Calculated properties

We ran r2SCAN meta-GGA on an O atom (bonded to 2 In and 1 Ga; 2.78 Å from the defect) at an O vacancy (charge +2; the missing O was bonded to 3 In and 1 Ga; nearest metals Ga at 2.3 Å, In at 2.3 Å, In at 2.4 Å, In at 2.7 Å and Ga at 2.9 Å) in amorphous oxide of In and Ga in the atomic ratio 1:2 (remark: not checked against measurements; a learned potential made the glass; without the cell's charged background, about 0.2 eV higher per unit of positive charge; with the core hole its sign may differ) and found that its O 1s binding energy shift without final-state effects, relative to the O average in the defect-free film is 0.17 eV and its ΔEB(O 1s, initial state) with respect to the same site in the defect-free cell is 0.13 eV.
We ran LC-ωPBE-D3(BJ)/SMD//B3LYP-D4 on the oxidation of the Ge–Si bond in Ge(SiH3)3-SiH3 (a cluster model of SiGe) by aqueous H2O2 in the presence of HF (nonconcerted oxidation, 3 additional explicit H₂O, 1 M preformed etchant complex) (remark: this method missed its lab check) and found that its Gibbs free energy of the reactant complex relative to the separated reactants at 25 °C is 24.8 kJ mol⁻¹, its ΔG(INT) vs. separated reactants (bond intact, 25 °C) is 109.7 kJ mol⁻¹, its Gibbs energy of the second transition state relative to the separated reactants (Ge-O forms, Ge-Si breaks, O-O breaks and 2 H transfers, 25 °C) is 135.2 kJ/mol and its Gibbs free energy of the product complex relative to the separated reactants at 25 °C is -384.0 kJ mol⁻¹.
When the ligand transfer F* + HI → I* + HF, which hands I to a top Hf atom (originally bonded to 6 F) on (100) HfF4 surface (1.52 nm² slab cell) is calculated with RPBE//r²SCAN+rVV10 (remark: r2SCAN+rVV10 missed its lab check on barriers; a lower path may exist), the activation energy from the adsorbed state is 0.45 eV, the apparent activation barrier relative to the separated reactants is 0.68 eV, the activation energy of the reverse reaction, measured from the adsorbed products is 0.07 eV and the overall barrier including desorption (largest rise from any state to a later one) is 0.68 eV.
When an ordered monolayer of the carboxylic acid C12H25NO2 (R-COOH → RCOO* + ½ H2, R = 11-aminoundecyl) on bare Co(0001) substrate (surface density 5.44 molecules per nm², 2 in each cell) is calculated with BEEF-vdW on rev-vdW-DF2 geometries (remark: not checked against measurements; uncertain by about 0.2 μB), the coating-induced spin moment change of the ferromagnetic slab is 0.0 μB per molecule.
We ran r2SCAN meta-GGA on an O atom (bonded to 3 Ga; 3.06 Å from the defect) (the higher in shift of 2 such) at an O vacancy with one H 3.0 Å away (charge -1; as H on metal; the missing O was bonded to 3 Ga; the metals nearest to the vacant site are Ga at 1.5 Å, Ga at 1.8 Å, Ga at 2.3 Å, Ga at 3.2 Å and Ga at 3.5 Å) in amorphous Ga2O3 (a-Ga2O3) (remark: not checked against measurements; a learned potential made the glass; metals trap two of the electrons; without the cell's charged background, about 0.2 eV higher per unit of positive charge; with the core hole its sign may differ) and found that its O 1s binding energy shift without final-state effects, relative to the O average in the defect-free film is -0.02 eV and its ΔEB(O 1s, initial state) with respect to the same site in the defect-free cell is -0.39 eV.
When one Sr atom on free-standing graphene with a divacancy whose 4 rim atoms are alternately substituted by N and O is calculated with RPBE on r²SCAN+rVV10 geometries (remark: the same calculation in r2SCAN+rVV10 missed its lab check), the −ΔE_ads at the most stable site, relative to the free atom is 2.70 eV, the energy at the penetration transition state, referenced to the free atom is -1.20 eV, the relative energy of the deepest site (zero: adatom on pristine sheet) is -2.33 eV and the energy at the through-sheet saddle point with respect to an adatom on the defect-free sheet is -0.84 eV.
When gaseous SnHMe (name: hydrido(methyl)tin) is calculated with G0W0@ωB97X-D3(BJ)//ωB97X-D3(BJ), the binding energy of occupied level 1, counted from the highest, with levels of like energy grouped is 8.4 eV.
When the gas-phase electron-impact dissociative ionization e + Co(CO)2(NO)(OH2) → Co(CO)(NO)(OH2)⁺ + CO + 2e is calculated with CCSD(T)//ωB97X-D3(BJ) (remark: not checked against measurements; some of this molecule's thresholds have a large triples correction), the thermochemical reaction threshold ΔE(0 K) is 8.10 eV.
When an O atom (bonded to 2 Al at 1.79 to 1.83 Å and 1 Zn at 2.11 Å; 4.1 Å from the defect's centre; 0.6 Å into the amorphous Al2O3 from the interface) at an O vacancy with 2 N in place of 2 O beside it (charge +2; 1.2 Å into the amorphous Al2O3 from the interface) in a stack of amorphous InGaZn4O7 capped with amorphous Al2O3 is calculated with HSE06 ΔSCF (remark: atoms' shifts narrowly missed their lab check; one small model of the interface; includes a wider rearrangement of the stack), the EB − ⟨EB⟩ for O 1s (average taken inside the amorphous Al2O3 without the defect) is 0.59 eV.
When an ordered monolayer of the sulfonic acid C8H18O3S (R-SO3H → RSO3* + H*, R = octyl, H* on a surface anion) on pristine MgO(100) (surface density 3.79 molecules per nm², 1 in each cell) is calculated with rev-vdW-DF2, the N_gauche in the tails is 0 per cell, the mean number of surface anchoring bonds is 2 per molecule and the average length of the bonds between the molecule's oxygen and surface magnesium is 2.08 angstrom.
When the reaction Zr(CH3O)(MeCp)2(CH3)* + H* → Zr(CH3O)(MeCp)2* + CH4* on Al-terminated D023-ZrAl3(110) is calculated with rev-vdW-DF2 (remark: this method missed its lab check), the activation energy relative to the separately adsorbed reactants is 0.66 eV.
When the gas-phase insertion ZrF4 + SiF2 → Zr(SiF3)F3 is calculated with ωB97X-D3(BJ) (remark: a species has a lower isomer), the distance in the product between the formerly bonded Zr and F atoms is 3.67 angstrom, the Mayer bond order of the broken Zr-F bond in the product is 0.02, the d(Zr–Si) of the new bond in the product is 2.75 angstrom, the BO_Mayer(Zr–Si) of the new bond in the product is 0.92, the d(Si–F) of the new bond in the product is 1.60 angstrom and the BO_Mayer(Si–F) of the new bond in the product is 1.14.
We ran r²SCAN with half a core hole on an O atom (neighbours Zn at 1.94 Å (which has 4 O), Zn at 2.02 Å (4 O), In at 2.11 Å (5 O), In at 2.31 Å (5 O); 2.4 Å from the defect) at an O vacancy (charge +2; the missing O was bonded to 2 In and 2 Zn; nearest metals Zn at 2.3 Å, Zn at 2.4 Å, In at 2.4 Å, In at 2.7 Å and Zn at 2.9 Å) in amorphous In-Zn oxide (In:Zn = 1:5) (1 eV broadening, energy scale calibrated to ZnO's measured peak) (remark: such values missed their lab check; a learned potential made the glass) and found that its X-ray absorption onset E_onset at the O K edge (0.25 Mb criterion) is 531.60 eV, its O K-edge XAS intensity-weighted average energy (IWAE, 528–548 eV) is 538.49 eV, its O K-edge NEXAFS peak position (1st of 4) is 533.8 eV, its E_peak (O K-edge XAS, 2nd of 4 peaks) is 536.1 eV, its E_peak (O K-edge absorption, peak 3 of 4) is 539.0 eV and its photon energy of the 4th of 4 absorption maxima at the oxygen K edge is 542.0 eV.
We ran LAK with a full core hole on r²SCAN geometries on an O atom (neighbours Ga at 1.82 Å (which has 4 O), Zn at 1.94 Å (4 O), Zn at 2.10 Å (5 O)) in amorphous indium gallium zinc oxide with an atomic ratio of In:Ga:Zn = 5:1:3 (defect-free, melt-quenched sample 5, broadened by 1 eV, energy scale aligned to the experimental peak of ZnO) (remark: not checked against measurements; a learned potential made the glass) and found that its maximum cross-section σ_max of the 1st of 2 O K-edge absorption peaks is 1.01 Mb and its cross section at the 2nd of 2 maxima in the O K-edge NEXAFS is 0.81 Mb.
When a vacant Si site near the boundary between Si3N4 and a Si(111) substrate (7.0 Å into Si from interface 1, 4-fold Si-coordinated site) is calculated with HSE06 hybrid DFT (remark: one site in one model; one charge is only metastable; this method missed its lab check), the ε(+2/+1) − E_VBM, Si is -0.10 eV, the energy from the +2/+1 defect level up to the conduction band minimum of silicon is 1.23 eV, the thermodynamic charge-state transition energy (+2/+1) measured from the valence band top of amorphous Si3N4 is 1.34 eV, the trap depth below the conduction band of amorphous Si3N4, +2/+1 transition is 3.11 eV, the ε(+1/0) − E_VBM, Si is -0.07 eV and the energy from the +1/0 defect level up to the conduction band minimum of silicon is 1.20 eV.
When the reaction Mo(PF3)6* → Mo(PF3)5* + PF3* on Si-terminated tetragonal MoSi2(112) precovered with 1.8 PF3 per nm² (slab cell with a surface area of 1.65 nm²) is calculated with r²SCAN+rVV10//rev-vdW-DF2 (remark: the same calculation in rev-vdW-DF2 missed its lab check on clean surfaces' barriers; the layer rearranges into a lower form than its reference; counts from the reactant's rearranged layer), the barrier height from the adsorbed reactant to the transition state is 1.31 eV.
When a Janus monolayer of SnS-type Si2STe with the SiS half above and the SiTe half below (undistorted form, lattice and atoms fully relaxed) is calculated with DFT-LDA (remark: not checked against measurements; the gap closes away from the polar form, so it's sensitive to the k-mesh; the gap closes, so it's sensitive to the k-mesh), the E_tot w.r.t. the polar form is 124.50 meV per 4-atom cell.
When a gain peak (mostly the symmetric C-H stretch of CH3 bonded to C; the lower in wavenumber of 2 such) in the infrared difference spectrum (after less before, reacting groups only, field normal to the surface, 20 cm-1 line width) of the step O-H* + GaEt3 → O-GaEt2* + C2H6 on hydroxylated m-HfO2(-111) (2.3 terminal OH and 2.3 μ-OH per nm²) (1.3 nm² per periodic cell) is calculated with r²SCAN+rVV10 (remark: not checked against measurements; the product may have lower forms), the IR intensity gain per cell, expressed as a single line of equal peak height is 27 km/mol.
When an O atom (bonded to 2 In and 1 Zn; 3.51 Å from the defect) at an O vacancy (charge +2; the missing O was bonded to 2 Ga and 2 Zn; nearest metals Ga at 2.1 Å, Zn at 2.2 Å, Zn at 2.3 Å, Ga at 2.4 Å and In at 3.4 Å) in amorphous InGaZnO4 (cooled at 3 K/ps) is calculated with HSE06 on r²SCAN geometries (remark: such values missed their lab check; a learned potential made the glass), the ¹⁷O C_Q is 5.60 MHz.
We ran DD-PBE0 on r²SCAN geometries on an extra Ni atom in amorphous SiOₓ with x = 1.75 (q = 0, cell-to-cell mean) (remark: not checked against measurements; the glass is a bond-switching model; an electronic state is unsure) and found that its migration barrier over 10 Å from the lowest-energy site is 2.35 eV.
When hydrolysis of the Si–N bond in the silicon nitride cluster model SiF3-NHSiH3 by water in aqueous solution (4 additional explicit water molecules, pure water, associative mechanism) is calculated with r²SCAN-D4/SMD//B3LYP-D4 (remark: this method missed its lab check; no saddle was found, so a constrained structure stands in for it), the Gibbs free energy of the first transition state (Si-O bond formation) relative to the separated reactants at 25 °C is 20.7 kJ mol⁻¹ and the Gibbs free energy of the fourth transition state (Si-N bond cleavage) relative to the separated reactants at 25 °C is -10.4 kJ mol⁻¹.
When (0001)-oriented wurtzite Zn0.67Mg0.33O between shorted (111)-oriented gold electrodes (fcc gold constrained to the film's in-plane cell, ordered alloy 8 cationic layers thick with minority cations along zigzag chains, one domain, sharp interfaces, polarization directed away from the electrode next to the first layer) is calculated with r²SCAN+rVV10 (remark: not checked against measurements; an electrode reconstructed), the local cation–anion polar displacement normal to the interface at cation plane 1 is 0.55 angstrom, the local cation–anion polar displacement normal to the interface at cation plane 2 is 0.58 angstrom, the local cation–anion polar displacement normal to the interface at cation plane 3 is 0.59 angstrom, the local cation–anion polar displacement normal to the interface at cation plane 4 is 0.59 angstrom, the local cation–anion polar displacement normal to the interface at cation plane 5 is 0.59 angstrom and the local cation–anion polar displacement normal to the interface at cation plane 6 is 0.59 angstrom.
We ran r²SCAN+rVV10 on a surface Ir atom (bonded to 9 Ir, and to C of the adsorbate; 0.1 Å above the adsorbate-free surface's top heavy atom; one of 3 alike) beside intact adsorbed Ir(acac)3 on adsorbate-free Ir(111) (coverage 0.63 × 10¹⁴ cm⁻²) and found that its smallest bonded Ir–Ir distance is 2.67 angstrom, its longest Ir–Ir bond length is 2.79 angstrom and its interatomic distance of the Ir-C bond (substrate to adsorbate) is 2.17 angstrom.
When ZrO2, polar orthorhombic Pca21 structure, O sublattice 1.56% vacant with no charge compensation ((111) film, biaxial strain of +2%, Zr32O63 cell, homogeneous reversal via Pbcm in which oxygen passes through the cation planes) is calculated with DFT-LDA (remark: not checked against measurements), the polarisation switching barrier is 144.6 meV per formula unit, the energy of the polarization-reversed state with respect to the starting state, for a fixed dopant arrangement is -0.1 meV per formula unit and the ½ΔP on switching, c-axis component is 68.5 μC/cm2.